formula & symmetry & case & functional & remark & result \\
\hline
monoclinic P21/c ZrO2 co-doped with Sr (6.25%) and Nb (12.5%) on the cation sublattice & - & stress-free, one quasi-random Zr26Nb4Sr2O64 cell & DFT-LDA & not checked against measurements & computed bandgap (counting any defect levels) 3.0 eV \\
amorphous indium zinc oxide with an atomic In:Zn ratio of 2:1 & - & O atom (bonded to 2 In and 1 Zn; 2.59 Å from the defect) at interstitial H (charge +1; as a hydroxyl; nearest metals Zn at 2.4 Å, In at 2.8 Å, In at 2.8 Å, In at 2.9 Å and In at 3.2 Å) & HSE06 on r2SCAN geometries & such values missed their lab check; a learned potential made the glass & ¹⁷O QCC (C_Q) 2.94 MHz \\
near-interface V_Ge in a SiO2/Si0.75Ge0.25(110) stack (Si0.75Ge0.25 strained to the Si lattice) & - & 6.8 Å into the Si0.75Ge0.25 from interface 1, at a site bonded to 1 Ge + 3 Si, Fermi level at the VBM of Si0.75Ge0.25, against Ge & HSE06 hybrid DFT & one site in one model; a nearby site is lower; a lower state of another sort isn't counted; not converged with the cell's size; not checked against measurements & formation energy of the defect with charge q = +1 3.99 eV \\
the reaction CoH(PF3)4* → CoH(PF3)3* + PF3* on Si-terminated CoSi2(111) precovered with 5.4 Cl per nm² & - & 1.49 nm² cell & rev-vdW-DF2 & this method missed its lab check on clean surfaces' barriers; the barrier may be too high, as the path starts above the reactants' lowest state; only an estimate, as no saddle converged & energy barrier for the surface reaction from the adsorbed initial state 2.06 eV; transition-state energy relative to the gas-phase reactant 1.31 eV; change in transition-state energy from the clean surface, with both energies relative to the gas 0.22 eV \\
NH2 on GaN(0001) with 0.75 Cl per top Ga atom & - & coverage 0.95 per nm², intact & ωB97M-V//r2SCAN+rVV10 & not checked against measurements; distant slab atoms move, so it may depend on the cell's size; the slab has an unscreened polarization field & adsorption energy (negative if bound) -1.51 eV \\
amorphous Ga-Zn oxide (Ga:Zn = 5:1) & - & Ga atom (bonded to 4 O; to 5 O without the defect; 3.32 Å from the defect) at interstitial H (charge -1; as a hydroxyl; nearest metals Zn at 2.5 Å, Ga at 2.5 Å, Zn at 2.6 Å, Ga at 2.8 Å and Ga at 3.0 Å) & HSE06 on r2SCAN geometries & such values missed their lab check; a learned potential made the glass; metals trap two of the electrons & ⁷¹Ga quadrupole coupling C_Q (eQV_zz/h) 19.0 MHz \\
amorphous In-Ga-Zn-O (In:Ga:Zn = 5:1:3) & - & O atom (neighbours Zn at 1.93 Å (which has 3 O), Zn at 2.05 Å (5 O), Ga at 2.06 Å (5 O), In at 2.19 Å (5 O); 2.49 Å from the defect) at an O vacancy holding one H (charge +1; as H on metal; the missing O was bonded to 1 In, 1 Ga and 1 Zn; nearest metals Ga at 1.7 Å, Zn at 1.8 Å, In at 2.3 Å, Zn at 3.4 Å and In at 3.5 Å) & LAK ΔSCF on r2SCAN geometries & not checked against measurements; a learned potential made the glass; without the cell's charged background, about 0.2 eV higher per unit of positive charge & O 1s core-level binding energy shift relative to the O average in the defect-free film 0.11 eV \\
ZB indium phosphide & - & indium on the phosphorus site, net spin 1 μB at charge -1 and 0 μB at charge -2 & r2SCAN + one-dimensional multiphonon theory with HSE06 coupling & one charge would lose its carrier to a band; depends on where the coupling is taken; such values missed their lab check badly, and real capture can be far faster & σn(T = 300 K) for direct multiphonon capture of an electron at a defect of charge -1 3.1e-20 cm² \\
clean (0001) surface of ruthenium & - & Co atom (bonded to 4 C and Co, and to 2 Ru of the surface; one of 2 alike) of intact adsorbed dicobalt hexacarbonyl tert-butylacetylene, coverage 0.63 per nm² & r2SCAN on r2SCAN+rVV10 geometries & partly dissociated, with a bond stretched by over 18% & Q_Bader of Co (ground state) 0.53 e; atoms-in-molecules (AIM) charge on Co with the core vacancy present and its charge counted 0.37 e; adsorbate Bader electron gain in the core-hole state (overstates charge transfer) 0.97 \\
ordered AlSb0.125As0.875 & F-43m & beryllium dopant on an aluminum site, an ordered alloy, on the 16e site with 3 As + 1 Sb neighbours at a mean 2.49 Å, with the pure elements as reservoirs & rev-vdW-DF2 with HSE06 band edges & not checked against measurements & formation energy for EF in the middle of the band gap 0.68 eV; ground-state defect charge for EF − EV = Eg/2 -1 e \\
aqueous conversion of [As(C3H3O4)2(OH)4]⁻ (octahedral, singlet, ligand bound by 2 carboxyl O, protonated at carboxyl O ×2) to [As(C3H2O4)2(OH)2]⁻ (octahedral, singlet, ligand bound by 4 carboxyl O) & - & balanced by liquid water; ligand, in any protonation state: malonate & PBE0-D3(BJ)/SMD//B3LYP-D4 with no outer waters & not checked against measurements & standard ΔG at 25 °C -25.4 kJ/mol \\
monoclinic HfO2 & P21/c & Se on O's site, charge +3, spin 1/2, on the O site with 3 Hf at a mean 2.08 Å, about C1 symmetry, nucleus: O with 4 Hf at 2.11 to 2.27 Å, 2.89 Å from the atom with the most spin & HSE06 hybrid DFT & this charge is never the stable one & spin-up minus spin-down p occupation in the atom's PAW sphere 0.014 electrons \\